titanium molybdenum sulfide (TiMo2S6) (No. 8), Sb_{Mo} center (site 2 of 2), 1 in every 6 substituted | HSE06+D3(BJ) | substitution energy 4.30 eV